Within r2SCAN + Kubo-Greenwood on PBEsol geometries, W randomly substituted for Ta in tantalum metal (Ta) (Im-3m) (25.0 defects per 100 lattice sites, static lattice, directionally averaged) is found to have a residual electrical resistivity of 7.9 μΩ cm and a residual electrical resistivity normalized by defect concentration of 0.32 μΩ cm per % of sites.
Within PBEsol + Kubo-Greenwood, amorphous solid Ta36Al54C10 (static configuration from a melt quench) (remark: the same calculation in r2SCAN missed its lab check on glasses; a learned potential made the glass) is found to have a residual electrical resistivity of 184 μΩ cm.
Within LDA + Kubo-Greenwood on PBEsol geometries, randomly placed S atoms on Ir sites in Ir (Fm-3m) (12.0 per 100 lattice sites, atoms at rest, averaged over directions) (remark: many defects may have changed form on relaxing; not fully relaxed) is found to have a residual electrical resistivity of 54.2 μΩ cm and a residual electrical resistivity normalized by defect concentration of 4.5 μΩ cm per % of sites.
Within LDA + Kubo-Greenwood on PBEsol geometries, Ru randomly substituted for Cu in copper dialuminide (CuAl2) (I4/mcm) (c = 2.9/100 per lattice site, or 9% relative to Cu sites only, static ions, directional average) is found to have a residual electrical resistivity of 18.2 μΩ cm and a residual electrical resistivity normalized by defect concentration of 6.4 μΩ cm per % of sites.
amorphous Mo45Si30C25 (melt-quenched, atoms at rest) was studied in PBEsol + Kubo-Greenwood (remark: the same calculation in r2SCAN missed its lab check on glasses; some light atoms bonded to each other; a learned potential made the glass), where its residual electrical resistivity equals 207 μΩ cm.
Within r2SCAN + Kubo-Greenwood on PBEsol geometries, Mo randomly substituted for Rh in rhodium metal (Rh) (Fm-3m) (5.8 defects per 100 lattice sites, static lattice, directionally averaged) is found to have a residual electrical resistivity of 12.2 μΩ cm and a residual electrical resistivity normalized by defect concentration of 2.1 μΩ cm per % of sites.
amorphous solid Ti30W45N25 (static configuration from a melt quench) was studied in PBEsol + Kubo-Greenwood (remark: the same calculation in r2SCAN missed its lab check on glasses; its elements have begun to separate, so it may depend on the cell's size; a learned potential made the glass), where its residual electrical resistivity equals 173 μΩ cm.
Within LDA + Kubo-Greenwood on PBEsol geometries, randomly placed Mo atoms on W sites in W (Im-3m) (12.0 per 100 lattice sites, atoms at rest, averaged over directions) (remark: the extrapolation to zero broadening is over 20% unsure; may be somewhat high, as the method gives the perfect crystal a resistivity too; spin-orbit coupling, which is left out, would probably raise it) is found to have a residual electrical resistivity of 0.77 μΩ cm and a residual electrical resistivity normalized by defect concentration of 0.064 μΩ cm per % of sites.